DFT results

| formula | symmetry | case | method | result |
|---|---|---|---|---|
| InGaTe | P3m1 | (11-20) surface, 8.3 Å film | DFT-r2SCAN | mean distance to the closest neighbouring atom 2.827 angstrom; film thickness t from the outermost nuclear positions 6.512 angstrom; shortest nearest-neighbor distance 2.790 angstrom |
| rubidium hexabromotellurate(101) slab | I4/m, no. 87 | 12.4 Å film | DFT-HSE06 | mean distance to the closest neighbouring atom 2.893 angstrom; film thickness t from the outermost nuclear positions 9.482 angstrom; shortest nearest-neighbor distance 2.682 angstrom |
| Ni1 Pd1 Y4(001) slab | C2/c, no. 15 | 7.7 Å film | DFT-r2SCAN | mean distance to the closest neighbouring atom 2.754 angstrom; film thickness t from the outermost nuclear positions 5.941 angstrom; shortest nearest-neighbor distance 2.642 angstrom |
| ordered Cd0.25Zn0.75Se0.5Te0.5(11-20) slab | P3m1, no. 156 | 4.2 Å film | DFT-HSE06 | mean distance to the closest neighbouring atom 2.466 angstrom; film thickness t from the outermost nuclear positions 3.115 angstrom; shortest nearest-neighbor distance 2.387 angstrom |
| ScNbC2 | P63/mmc | (11-20) surface, 4.8 Å film | DFT-r2SCAN | mean distance to the closest neighbouring atom 1.950 angstrom; film thickness t from the outermost nuclear positions 3.443 angstrom; shortest nearest-neighbor distance 1.550 angstrom |
| Pt3 Zn2 | - | film, in (0001) orientation,, about 11 Å thick ({111} on the underlying cubic axes), with Ir for the outermost Pt | DFT-PBEsol | mean distance to the closest neighbouring atom 2.577 angstrom; thickness between the outermost atoms 8.168 angstrom; distance from a substituent to the closest unsubstituted atom of the slab 2.557 angstrom |
| Ge2Bi2Se5 | Cm | (010) surface, 5.7 Å film | DFT-r2SCAN | mean distance to the closest neighbouring atom 2.582 angstrom; film thickness t from the outermost nuclear positions 3.040 angstrom; shortest nearest-neighbor distance 2.509 angstrom |
| In1 Rh2 Y2(010) slab | Immm, no. 71 | 8.7 Å film | DFT-r2SCAN | mean distance to the closest neighbouring atom 2.714 angstrom; film thickness t from the outermost nuclear positions 7.987 angstrom; shortest nearest-neighbor distance 2.472 angstrom |
| BaAgInP2 | C2/m | (100) surface, 12.9 Å film | DFT-HSE06 | mean distance to the closest neighbouring atom 2.678 angstrom; film thickness t from the outermost nuclear positions 10.46 angstrom; shortest nearest-neighbor distance 2.538 angstrom |
| C2 Ta2 V1(11-20) slab | R-3m, no. 166 | 4.6 Å film | DFT-r2SCAN | mean distance to the closest neighbouring atom 2.029 angstrom; film thickness t from the outermost nuclear positions 3.054 angstrom; shortest nearest-neighbor distance 1.977 angstrom |
| Co1 Ga3 Hf3(100) slab | C2/m, no. 12 | 9.3 Å film | DFT-r2SCAN | mean distance to the closest neighbouring atom 2.565 angstrom; film thickness t from the outermost nuclear positions 8.675 angstrom; shortest nearest-neighbor distance 2.351 angstrom |
| CaScCu2Ga2 | P-3m1 | (11-20) surface, 8.6 Å film | DFT-r2SCAN | mean distance to the closest neighbouring atom 2.610 angstrom; film thickness t from the outermost nuclear positions 6.578 angstrom; shortest nearest-neighbor distance 2.435 angstrom |
| Cu1 Mg2 Sc3(110) slab | P4/mmm, no. 123 | 6.9 Å film | DFT-r2SCAN | mean distance to the closest neighbouring atom 2.895 angstrom; film thickness t from the outermost nuclear positions 4.574 angstrom; shortest nearest-neighbor distance 2.619 angstrom |
| Mo1 Te4 V1 | Cm, no. 8 | two-dimensional crystal, 3 layers | r2SCAN+D3(BJ) | mean distance to the closest neighbouring atom 2.693 angstrom; thickness between the outermost atoms 17.26 angstrom; average interlayer spacing 6.623 angstrom |
| Zr2ZnN | Cmcm | (001) surface, 4.4 Å film | DFT-r2SCAN | mean distance to the closest neighbouring atom 2.347 angstrom; film thickness t from the outermost nuclear positions 2.369 angstrom; shortest nearest-neighbor distance 2.236 angstrom |
| Fe2 Sn1 U2(100) slab | P4/mbm, no. 127 | 10.8 Å film | DFT-PBEsol | mean distance to the closest neighbouring atom 2.525 angstrom; film thickness t from the outermost nuclear positions 8.983 angstrom; shortest nearest-neighbor distance 2.469 angstrom |
| Ge1 Ni1 V1(001) slab | Pnma, no. 62 | 3.5 Å film | DFT-r2SCAN | mean distance to the closest neighbouring atom 2.322 angstrom; film thickness t from the outermost nuclear positions 2.468 angstrom; shortest nearest-neighbor distance 2.294 angstrom |
| Al6Te5Se | - | sheet | DFT-r2SCAN | mean distance to the closest neighbouring atom 2.578 angstrom; thickness between the outermost atoms 5.466 angstrom; unit-cell edge length a 4.055 angstrom; b lattice parameter 23.44 angstrom; average distance d_avg from Te to the 3 nearest atoms 2.679 angstrom; average distance d_avg from Se to the 3 nearest atoms 2.483 angstrom |
| SrSb2 | P21/m | (110) surface, 12.7 Å film | DFT-r2SCAN | mean distance to the closest neighbouring atom 3.004 angstrom; film thickness t from the outermost nuclear positions 11.72 angstrom; shortest nearest-neighbor distance 2.806 angstrom |
| Al1 As1 Zr4(101) slab | P4/mcc, no. 124 | 8.4 Å film | DFT-r2SCAN | mean distance to the closest neighbouring atom 2.758 angstrom; film thickness t from the outermost nuclear positions 6.994 angstrom; shortest nearest-neighbor distance 2.694 angstrom |
| Cu2 Lu1 Si2(100) slab | I4/mmm, no. 139 | 5.8 Å film | DFT-r2SCAN | mean distance to the closest neighbouring atom 2.445 angstrom; film thickness t from the outermost nuclear positions 4.214 angstrom; shortest nearest-neighbor distance 2.304 angstrom |
| Mo1 Ti1 V2(110) slab | F-43m, no. 216 | 4.3 Å film | DFT-r2SCAN | mean distance to the closest neighbouring atom 2.415 angstrom; film thickness t from the outermost nuclear positions 2.387 angstrom; shortest nearest-neighbor distance 2.331 angstrom |
| RhPtPd2Ga2 | - | (110) film, about 7 Å thick (on the ordered crystal's own axes), with Al for the outermost Ga | DFT-PBEsol | mean distance to the closest neighbouring atom 2.454 angstrom; thickness between the outermost atoms 5.810 angstrom; distance from a substituent to the closest unsubstituted atom of the slab 2.428 angstrom |
| Co1 In1 Ir1 Sc1(110) slab | F-43m, no. 216 | 6.7 Å film | DFT-r2SCAN | mean distance to the closest neighbouring atom 2.593 angstrom; film thickness t from the outermost nuclear positions 4.948 angstrom; shortest nearest-neighbor distance 2.451 angstrom |
| Br4 Cl2 Pd1 Rb2(101) slab | I4/mmm, no. 139 | 17.6 Å film | DFT-HSE06 | mean distance to the closest neighbouring atom 2.654 angstrom; film thickness t from the outermost nuclear positions 15.06 angstrom; shortest nearest-neighbor distance 2.316 angstrom |
| Gd1 Pt2 Si2(100) slab | P4/nmm, no. 129 | 8.3 Å film | DFT-PBEsol | mean distance to the closest neighbouring atom 2.517 angstrom; film thickness t from the outermost nuclear positions 6.521 angstrom; shortest nearest-neighbor distance 2.356 angstrom |
| Cd2 S2 Te1 Zn1(11-20) slab | P3m1, no. 156 | 6.2 Å film | DFT-r2SCAN | mean distance to the closest neighbouring atom 2.457 angstrom; film thickness t from the outermost nuclear positions 5.111 angstrom; shortest nearest-neighbor distance 2.294 angstrom |
| Fe1 Ge4 Ni1 Y2(010) slab | Amm2, no. 38 | 8.2 Å film | DFT-r2SCAN | mean distance to the closest neighbouring atom 2.463 angstrom; film thickness t from the outermost nuclear positions 7.096 angstrom; shortest nearest-neighbor distance 2.253 angstrom |
| ordered In0.8Ga0.2P0.2As0.8(010) slab | Cm, no. 8 | 6.3 Å film | DFT-HSE06 | mean distance to the closest neighbouring atom 2.528 angstrom; film thickness t from the outermost nuclear positions 4.834 angstrom; shortest nearest-neighbor distance 2.331 angstrom |
| Al2 Nb1 Ni1(110) slab | P4/mmm, no. 123 | 6.0 Å film | DFT-r2SCAN | mean distance to the closest neighbouring atom 2.529 angstrom; film thickness t from the outermost nuclear positions 4.138 angstrom; shortest nearest-neighbor distance 2.391 angstrom |
| Ag1 Ba2 Sr1(100) slab | Pnma, no. 62 | 8.5 Å film | DFT-r2SCAN | mean distance to the closest neighbouring atom 3.373 angstrom; film thickness t from the outermost nuclear positions 7.068 angstrom; shortest nearest-neighbor distance 3.182 angstrom |
| LaRuZn | - | (10-10) film, about 12 Å thick (on the ordered crystal's own axes), with Nd for the outermost La | DFT-PBEsol | mean distance to the closest neighbouring atom 2.623 angstrom; thickness between the outermost atoms 10.59 angstrom; distance from a substituent to the closest unsubstituted atom of the slab 2.459 angstrom |